MACE-MPA-0 (machine-learned potential) gives ScTiPtGa (P4mm, No. 99) a formation energy from the elements of -0.74 eV per atom. DFT-r2SCAN gives CsRb3H4Po4 (Imm2, No. 44) a formation energy from the elements of -0.60 eV per atom. optB88-vdW gives ordered ReS1.25Se0.75 (Cm, No. 8) (remark: doubtful: it includes the strain energy of another functional's geometry) a formation energy from the elements of -0.37 eV per atom. r2SCAN+D3(BJ) gives Ti3S2Se2Te2 (P3m1) a formation energy from the elements of -1.24 eV per atom. PET-OMat-S (machine-learned potential) gives ZnCdSn2Sb4 (I-4) a formation energy from the elements of -0.04 eV per atom. r2SCAN+SOC predicts that CaAlIn (I4/mmm, No. 139) has a formation energy from the elements of -0.34 eV per atom. DFT-PBEsol predicts that RbMgAs (P4/nmm, No. 129) has a formation energy from the elements of -0.66 eV per atom. DFT (LDA) predicts that SnMoS2Te2 (P-6m2, No. 187) (remark: doubtful: it includes the strain energy of another functional's geometry) has a formation energy from the elements of -0.24 eV per atom. BLYP gives LuIrF6 (R-3, No. 148) a formation energy from the elements of -2.86 eV per atom. DFT (LDA) gives ScTaP2 (P4/mmm, No. 123) a formation energy from the elements of -1.12 eV per atom. DFT-HSE06 gives Ti5Pd (Cmmm, No. 65) (remark: doubtful: it includes the strain energy of another functional's geometry) a formation energy from the elements of -0.16 eV per atom. BEEF-vdW gives YCuSnSe2S (Cc, No. 9) a formation energy from the elements of -1.03 eV per atom. DFT (LDA) gives zinc hexafluorostannate (Fm-3m, No. 225) a formation energy from the elements of -2.68 eV per atom. DFT-r2SCAN predicts that SrCaMgS3 (C2/c, No. 15) has a formation energy from the elements of -2.14 eV per atom. DFT-HSE06 predicts that Na2YAgI2Br4 (P1, No. 1) has a formation energy from the elements of -1.58 eV per atom. DFT-HSE06 gives BaAuZnIn (R3m, No. 160) a formation energy from the elements of -0.45 eV per atom. DFT (LDA) gives Ti3MoCu2 (P4/mmm, No. 123) (remark: doubtful: it includes the strain energy of another functional's geometry) a formation energy from the elements of -0.09 eV per atom. DFT-HSE06 gives InAl3AsSb3 (R3m, No. 160) a formation energy from the elements of -0.30 eV per atom. DFT-r2SCAN gives ZrAuAl (P63mc) a formation energy from the elements of -0.71 eV per atom. OFR2 gives NaIn2GaBr4 (P2/m, No. 10) a formation energy from the elements of -0.96 eV per atom. PET-OMAD-S (machine-learned potential) gives In3Li (Pm-3m, No. 221) a formation energy from the elements of -0.17 eV per atom. DFT-HSE06 gives TiVO4 (Pnc2) a formation energy from the elements of -2.86 eV per atom. DFT (LDA) predicts that BaAgBiSe3 (P2_1/m, No. 11) (remark: doubtful: it includes the strain energy of another functional's geometry) has a formation energy from the elements of -0.90 eV per atom. RPA@r2SCAN gives LiCaIrH6 (F-43m, No. 216) a formation energy from the elements of -0.55 eV per atom.